Relaxed structures from a DFT study of NiCl2 adsorbed on Ni/Si-terminated NiSi(111) precovered with 7.8 Ni per nm²

They can include metastable forms and reference structures, such as a clean host or a free molecule. Learned potentials proposed many of the starting structures, and made any amorphous part.

A slab (Cl2Ni52Si48), relaxed in rev-vdW-DF2 with the first 51 atoms held:
102
Lattice="12.2077 0 0 -3.6401 9.4845 0 0 0 25" pbc="T T F"
Si 10.925 0.632 6
Si 5.643 3.794 6
Si 0.36 6.955 6
Ni 10.224 2.833 6.214
Ni 4.942 5.995 6.214
Ni -0.341 9.156 6.214
Si 5.426 0.475 6.349
Si 0.144 3.637 6.349
Si 7.069 6.798 6.349
Si 1.746 1.488 6.425
Si 8.671 4.65 6.425
Si 3.389 7.811 6.425
Ni 3.874 2.291 6.56
Ni -1.409 5.453 6.56
Ni 5.516 8.614 6.56
Si 8.455 1.331 6.774
Si 3.172 4.492 6.774
Si -2.11 7.654 6.774
Ni 6.365 2.25 7.511
Ni 1.083 5.412 7.511
Ni 8.008 8.573 7.511
Ni -0.119 1.743 7.78
Ni 6.806 4.905 7.78
Ni 1.523 8.066 7.78
Si 9.998 2.662 8.517
Si 4.716 5.824 8.517
Si -0.567 8.985 8.517
Ni 2.372 1.702 8.731
Ni 9.297 4.863 8.731
Ni 4.015 8.025 8.731
Si 6.102 0.357 8.942
Si 4.499 2.505 8.866
Si 0.82 3.518 8.942
Si -0.783 5.667 8.866
Si 7.745 6.68 8.942
Si 6.142 8.828 8.866
Ni 8.229 1.16 9.077
Ni 2.947 4.321 9.077
Ni -2.336 7.483 9.077
Si 0.603 0.2 9.291
Si 7.528 3.361 9.291
Si 2.246 6.522 9.291
Ni 10.721 1.119 10.028
Ni 5.438 4.28 10.028
Ni 0.156 7.441 10.028
Ni 4.236 0.612 10.296
Ni -1.046 3.773 10.296
Ni 5.879 6.934 10.296
Si 2.147 1.531 11.033
Si 9.072 4.692 11.033
Si 3.789 7.854 11.033
Ni 1.452 3.742 11.22
Ni 8.371 6.892 11.235
Ni 6.711 0.571 11.253
Si 8.846 1.378 11.402
Si 5.215 2.39 11.435
Si 3.588 4.537 11.439
Si -0.07 5.548 11.444
Si -1.699 7.681 11.444
Si 6.842 8.704 11.42
Ni 0.403 0.033 11.608
Ni 7.335 3.212 11.615
Ni 2.047 6.367 11.634
Si -0.332 2.237 11.784
Si 6.57 5.398 11.802
Si 1.272 8.552 11.808
Ni 9.762 3.148 12.587
Ni 4.475 6.308 12.593
Ni -0.816 9.464 12.576
Ni 3.365 2.573 12.736
Ni -1.936 5.723 12.734
Ni 4.973 8.902 12.729
Si 6.434 0.296 13.548
Si 1.151 3.516 13.498
Si 8.126 6.676 13.537
Ni 7.426 8.892 13.64
Ni 5.829 2.508 13.702
Ni 0.467 5.717 13.723
Si 9.592 1.164 13.864
Si 0.952 0.196 14.028
Ni -0.504 1.977 14
Si 4.329 4.207 14.03
Ni 6.422 5.123 14.027
Ni 1.073 8.267 14.023
Si 7.893 3.373 14.091
Si 2.565 6.532 14.095
Si -1.088 7.372 14.118
Si 4.145 1.064 14.394
Si -1.138 4.221 14.436
Si 5.796 7.376 14.38
Ni 2.081 1.99 14.812
Ni 9.029 5.152 14.863
Ni 3.736 8.302 14.896
Ni 7.689 1.294 15.123
Ni 2.381 4.478 15.079
Ni 9.174 7.76 15.261
Ni 4.351 5.967 15.358
Ni -0.948 9.182 15.39
Ni 9.67 2.779 15.49
Ni 5.995 9.228 15.723
Cl 7.723 8.316 16.897
Cl 8.771 1.427 17.132

A slab (Cl2Ni52Si48), relaxed in rev-vdW-DF2 with the first 51 atoms held:
102
Lattice="12.2077 0 0 -3.6401 9.4845 0 0 0 25" pbc="T T F"
Si 10.925 0.632 6
Si 5.643 3.794 6
Si 0.36 6.955 6
Ni 10.224 2.833 6.214
Ni 4.942 5.995 6.214
Ni -0.341 9.156 6.214
Si 5.426 0.475 6.349
Si 0.144 3.637 6.349
Si 7.069 6.798 6.349
Si 1.746 1.488 6.425
Si 8.671 4.65 6.425
Si 3.389 7.811 6.425
Ni 3.874 2.291 6.56
Ni -1.409 5.453 6.56
Ni 5.516 8.614 6.56
Si 8.455 1.331 6.774
Si 3.172 4.492 6.774
Si -2.11 7.654 6.774
Ni 6.365 2.25 7.511
Ni 1.083 5.412 7.511
Ni 8.008 8.573 7.511
Ni -0.119 1.743 7.78
Ni 6.806 4.905 7.78
Ni 1.523 8.066 7.78
Si 9.998 2.662 8.517
Si 4.716 5.824 8.517
Si -0.567 8.985 8.517
Ni 2.372 1.702 8.731
Ni 9.297 4.863 8.731
Ni 4.015 8.025 8.731
Si 6.102 0.357 8.942
Si 4.499 2.505 8.866
Si 0.82 3.518 8.942
Si -0.783 5.667 8.866
Si 7.745 6.68 8.942
Si 6.142 8.828 8.866
Ni 8.229 1.16 9.077
Ni 2.947 4.321 9.077
Ni -2.336 7.483 9.077
Si 0.603 0.2 9.291
Si 7.528 3.361 9.291
Si 2.246 6.522 9.291
Ni 10.721 1.119 10.028
Ni 5.438 4.28 10.028
Ni 0.156 7.441 10.028
Ni 4.236 0.612 10.296
Ni -1.046 3.773 10.296
Ni 5.879 6.934 10.296
Si 2.147 1.531 11.033
Si 9.072 4.692 11.033
Si 3.789 7.854 11.033
Ni 6.734 0.574 11.23
Ni 8.371 6.897 11.235
Ni 1.442 3.744 11.257
Si 8.869 1.377 11.44
Si 5.212 2.381 11.438
Si 3.582 4.522 11.44
Si -0.067 5.555 11.403
Si -1.701 7.701 11.428
Si 6.859 8.712 11.42
Ni 0.418 0.041 11.625
Ni 7.333 3.201 11.632
Ni 2.064 6.37 11.617
Si -0.359 2.24 11.788
Si 6.565 5.389 11.789
Si 1.299 8.556 11.783
Ni 4.482 6.292 12.583
Ni -0.795 9.451 12.584
Ni 9.731 3.148 12.653
Ni -1.931 5.748 12.711
Ni 5.007 8.876 12.721
Ni 3.341 2.542 12.752
Si 6.458 0.311 13.516
Si 8.061 6.607 13.507
Si 1.218 3.406 13.555
Ni 0.558 5.636 13.62
Ni 5.759 2.512 13.707
Ni 7.451 8.811 13.674
Si 9.595 1.026 14.005
Ni -0.512 1.866 13.966
Si 4.253 4.231 14.016
Ni 6.39 5.071 13.994
Si -0.923 7.33 14.023
Ni 1.161 8.219 13.984
Si 0.972 0.157 14.098
Si 7.834 3.302 14.124
Si 2.605 6.446 14.111
Si -1.13 4.254 14.276
Si 4.175 1.006 14.386
Si 5.808 7.365 14.409
Ni 9.011 5.074 14.777
Ni 3.749 8.267 14.815
Ni 2.139 1.944 14.969
Ni 7.691 1.284 15.095
Ni -2.869 7.571 15.055
Ni 2.325 4.471 15.234
Ni 9.75 2.784 15.432
Ni 4.381 5.957 15.389
Ni -0.891 9.073 15.355
Ni 0.103 3.389 15.907
Cl 2.11 3.064 17.017
Cl 10.714 2.861 17.385

A slab (Cl2Ni52Si48), relaxed in rev-vdW-DF2 with the first 51 atoms held:
102
Lattice="12.2077 0 0 -3.6401 9.4845 0 0 0 25" pbc="T T F"
Si 10.925 0.632 6
Si 5.643 3.794 6
Si 0.36 6.955 6
Ni 10.224 2.833 6.214
Ni 4.942 5.995 6.214
Ni -0.341 9.156 6.214
Si 5.426 0.475 6.349
Si 0.144 3.637 6.349
Si 7.069 6.798 6.349
Si 1.746 1.488 6.425
Si 8.671 4.65 6.425
Si 3.389 7.811 6.425
Ni 3.874 2.291 6.56
Ni -1.409 5.453 6.56
Ni 5.516 8.614 6.56
Si 8.455 1.331 6.774
Si 3.172 4.492 6.774
Si -2.11 7.654 6.774
Ni 6.365 2.25 7.511
Ni 1.083 5.412 7.511
Ni 8.008 8.573 7.511
Ni -0.119 1.743 7.78
Ni 6.806 4.905 7.78
Ni 1.523 8.066 7.78
Si 9.998 2.662 8.517
Si 4.716 5.824 8.517
Si -0.567 8.985 8.517
Ni 2.372 1.702 8.731
Ni 9.297 4.863 8.731
Ni 4.015 8.025 8.731
Si 6.102 0.357 8.942
Si 4.499 2.505 8.866
Si 0.82 3.518 8.942
Si -0.783 5.667 8.866
Si 7.745 6.68 8.942
Si 6.142 8.828 8.866
Ni 8.229 1.16 9.077
Ni 2.947 4.321 9.077
Ni -2.336 7.483 9.077
Si 0.603 0.2 9.291
Si 7.528 3.361 9.291
Si 2.246 6.522 9.291
Ni 10.721 1.119 10.028
Ni 5.438 4.28 10.028
Ni 0.156 7.441 10.028
Ni 4.236 0.612 10.296
Ni -1.046 3.773 10.296
Ni 5.879 6.934 10.296
Si 2.147 1.531 11.033
Si 9.072 4.692 11.033
Si 3.789 7.854 11.033
Ni 6.732 0.576 11.221
Ni 1.45 3.733 11.233
Ni 8.361 6.896 11.25
Si 8.871 1.366 11.444
Si 5.217 2.386 11.435
Si 3.586 4.522 11.446
Si -0.082 5.548 11.419
Si -1.713 7.701 11.416
Si 6.866 8.712 11.432
Ni 0.415 0.056 11.635
Ni 7.336 3.2 11.629
Ni 2.042 6.356 11.617
Si -0.349 2.238 11.792
Si 6.558 5.39 11.804
Si 1.302 8.557 11.789
Ni 9.758 3.142 12.595
Ni 4.467 6.303 12.577
Ni -0.79 9.467 12.572
Ni 3.351 2.559 12.726
Ni -1.957 5.731 12.731
Ni 5.012 8.881 12.727
Si 6.443 0.346 13.495
Si 1.221 3.502 13.534
Si 8.095 6.589 13.54
Ni 5.763 2.554 13.705
Ni 0.497 5.724 13.654
Ni 7.484 8.8 13.696
Si -0.989 7.475 13.917
Si 9.621 1.002 14.038
Ni -0.486 1.921 14.004
Ni 6.346 5.092 14.008
Si 2.598 6.511 14.033
Ni 1.144 8.289 14.007
Si 0.98 0.163 14.14
Si 7.852 3.373 14.085
Si 4.197 4.189 14.129
Si -1.116 4.178 14.324
Si 4.162 1.069 14.416
Si 5.804 7.372 14.393
Ni 3.736 8.308 14.81
Ni 2.11 1.981 14.864
Ni 9.011 5.136 14.954
Ni 7.668 1.314 15.074
Ni -2.874 7.613 15.174
Ni 9.652 2.783 15.317
Ni 2.256 4.588 15.267
Ni 4.342 6.011 15.382
Ni -0.865 9.117 15.421
Ni -0.906 5.986 15.73
Cl 0.804 5.111 16.913
Cl 9.361 6.199 16.995

A slab (Cl2Ni52Si48), relaxed in rev-vdW-DF2 with the first 51 atoms held:
102
Lattice="12.2077 0 0 -3.6401 9.4845 0 0 0 25" pbc="T T F"
Si 10.925 0.632 6
Si 5.643 3.794 6
Si 0.36 6.955 6
Ni 10.224 2.833 6.214
Ni 4.942 5.995 6.214
Ni -0.341 9.156 6.214
Si 5.426 0.475 6.349
Si 0.144 3.637 6.349
Si 7.069 6.798 6.349
Si 1.746 1.488 6.425
Si 8.671 4.65 6.425
Si 3.389 7.811 6.425
Ni 3.874 2.291 6.56
Ni -1.409 5.453 6.56
Ni 5.516 8.614 6.56
Si 8.455 1.331 6.774
Si 3.172 4.492 6.774
Si -2.11 7.654 6.774
Ni 6.365 2.25 7.511
Ni 1.083 5.412 7.511
Ni 8.008 8.573 7.511
Ni -0.119 1.743 7.78
Ni 6.806 4.905 7.78
Ni 1.523 8.066 7.78
Si 9.998 2.662 8.517
Si 4.716 5.824 8.517
Si -0.567 8.985 8.517
Ni 2.372 1.702 8.731
Ni 9.297 4.863 8.731
Ni 4.015 8.025 8.731
Si 6.102 0.357 8.942
Si 4.499 2.505 8.866
Si 0.82 3.518 8.942
Si -0.783 5.667 8.866
Si 7.745 6.68 8.942
Si 6.142 8.828 8.866
Ni 8.229 1.16 9.077
Ni 2.947 4.321 9.077
Ni -2.336 7.483 9.077
Si 0.603 0.2 9.291
Si 7.528 3.361 9.291
Si 2.246 6.522 9.291
Ni 10.721 1.119 10.028
Ni 5.438 4.28 10.028
Ni 0.156 7.441 10.028
Ni 4.236 0.612 10.296
Ni -1.046 3.773 10.296
Ni 5.879 6.934 10.296
Si 2.147 1.531 11.033
Si 9.072 4.692 11.033
Si 3.789 7.854 11.033
Ni 6.72 0.576 11.243
Ni 1.438 3.737 11.247
Ni 8.379 6.895 11.221
Si 8.861 1.36 11.416
Si 5.189 2.383 11.427
Si 3.572 4.546 11.415
Si -0.073 5.551 11.441
Si -1.693 7.693 11.438
Si 6.86 8.705 11.433
Ni 0.413 0.035 11.619
Ni 7.32 3.193 11.585
Ni 2.055 6.374 11.643
Si -0.351 2.227 11.808
Si 6.576 5.396 11.779
Si 1.281 8.562 11.804
Ni 9.756 3.134 12.583
Ni 4.474 6.304 12.627
Ni -0.807 9.47 12.593
Ni 3.335 2.582 12.741
Ni 4.99 8.892 12.72
Ni -1.938 5.734 12.751
Si 6.458 0.321 13.539
Si 1.125 3.465 13.534
Si 8.089 6.669 13.497
Ni 5.764 2.535 13.666
Ni 0.504 5.679 13.704
Ni 7.411 8.875 13.695
Si 7.874 3.316 13.9
Si 4.285 4.283 13.936
Si 9.535 1.083 14.004
Ni -0.579 1.97 14.041
Ni 6.41 5.122 13.997
Si -0.966 7.393 14.022
Ni 1.14 8.265 14.019
Si 0.913 0.208 14.092
Si 2.584 6.495 14.17
Si 4.153 1.066 14.407
Si -1.168 4.249 14.442
Si 5.806 7.411 14.387
Ni 2.093 1.968 14.848
Ni 8.939 5.109 14.818
Ni 3.759 8.277 14.84
Ni 2.399 4.443 15.082
Ni -2.898 7.642 15.08
Ni 7.598 1.353 15.169
Ni -0.936 9.149 15.367
Ni 9.584 2.836 15.461
Ni 4.471 5.938 15.479
Ni 7.084 3.782 15.979
Cl 5.51 4.878 17.137
Cl 8.236 2.217 17.216

A slab (Cl2Ni52Si48), relaxed in rev-vdW-DF2 with the first 51 atoms held:
102
Lattice="12.2077 0 0 -3.6401 9.4845 0 0 0 25" pbc="T T F"
Si 10.925 0.632 6
Si 5.643 3.794 6
Si 0.36 6.955 6
Ni 10.224 2.833 6.214
Ni 4.942 5.995 6.214
Ni -0.341 9.156 6.214
Si 5.426 0.475 6.349
Si 0.144 3.637 6.349
Si 7.069 6.798 6.349
Si 1.746 1.488 6.425
Si 8.671 4.65 6.425
Si 3.389 7.811 6.425
Ni 3.874 2.291 6.56
Ni -1.409 5.453 6.56
Ni 5.516 8.614 6.56
Si 8.455 1.331 6.774
Si 3.172 4.492 6.774
Si -2.11 7.654 6.774
Ni 6.365 2.25 7.511
Ni 1.083 5.412 7.511
Ni 8.008 8.573 7.511
Ni -0.119 1.743 7.78
Ni 6.806 4.905 7.78
Ni 1.523 8.066 7.78
Si 9.998 2.662 8.517
Si 4.716 5.824 8.517
Si -0.567 8.985 8.517
Ni 2.372 1.702 8.731
Ni 9.297 4.863 8.731
Ni 4.015 8.025 8.731
Si 6.102 0.357 8.942
Si 4.499 2.505 8.866
Si 0.82 3.518 8.942
Si -0.783 5.667 8.866
Si 7.745 6.68 8.942
Si 6.142 8.828 8.866
Ni 8.229 1.16 9.077
Ni 2.947 4.321 9.077
Ni -2.336 7.483 9.077
Si 0.603 0.2 9.291
Si 7.528 3.361 9.291
Si 2.246 6.522 9.291
Ni 10.721 1.119 10.028
Ni 5.438 4.28 10.028
Ni 0.156 7.441 10.028
Ni 4.236 0.612 10.296
Ni -1.046 3.773 10.296
Ni 5.879 6.934 10.296
Si 2.147 1.531 11.033
Si 9.072 4.692 11.033
Si 3.789 7.854 11.033
Ni 6.735 0.569 11.217
Ni 1.438 3.736 11.227
Ni 8.374 6.9 11.24
Si 8.867 1.376 11.434
Si 5.205 2.379 11.444
Si 3.567 4.541 11.396
Si -0.064 5.551 11.425
Si -1.689 7.705 11.45
Si 6.857 8.714 11.422
Ni 0.416 0.041 11.624
Ni 7.323 3.196 11.629
Ni 2.054 6.378 11.627
Si -0.363 2.229 11.791
Si 6.577 5.395 11.79
Si 1.284 8.56 11.796
Ni 9.758 3.146 12.586
Ni 4.475 6.313 12.592
Ni -0.798 9.478 12.623
Ni 3.328 2.563 12.732
Ni -1.916 5.724 12.725
Ni 4.998 8.905 12.72
Si 6.453 0.322 13.502
Si 1.177 3.453 13.502
Si 8.095 6.645 13.517
Ni 5.766 2.57 13.713
Ni 0.528 5.664 13.677
Ni 7.443 8.852 13.675
Si 4.222 4.344 13.87
Ni -0.524 1.941 14
Ni 6.401 5.123 13.998
Si -0.96 7.351 14.029
Ni 1.146 8.261 14.017
Si 0.948 0.203 14.087
Si 9.589 1.04 14.061
Si 7.861 3.346 14.078
Si 2.595 6.48 14.149
Si -1.107 4.219 14.41
Si 5.802 7.399 14.383
Si 4.213 1.066 14.46
Ni 9.035 5.136 14.826
Ni 3.754 8.255 14.81
Ni 2.096 1.997 14.924
Ni 7.652 1.312 15.099
Ni -2.897 7.639 15.093
Ni 2.304 4.501 15.159
Ni -0.903 9.114 15.335
Ni 9.633 2.826 15.363
Ni 4.463 5.933 15.515
Ni 4.25 3.015 15.727
Cl 5.458 4.543 16.932
Cl 2.224 3.011 16.967
